Compound; System; Theory; Remark; Result
BH2(ads) on B-precovered Ir(111) with an B areal density of 21.3 × 10^14 cm⁻²; lateral cell area: 1.03 nm²; rev-vdW-DF2; the search may have missed a lower arrangement of the layer; "shortest bond from adsorbate B to surface B 1.73 Å; B-H bond length within the adsorbate 1.21 Å"
BH2(ads) on B-precovered Rh(111) with an B areal density of 23.8 × 10^14 cm⁻²; lateral cell area: 1.01 nm²; rev-vdW-DF2; "the surface itself rearranges; the layer rearranges into a lower form than its reference; an adsorbed state may be short-lived; the layer has a lower arrangement that the search missed"; "shortest bond from adsorbate B to surface B 1.72 Å; shortest bond from adsorbate H to surface B 1.32 Å; longest B-H bond length within the adsorbate 1.34 Å"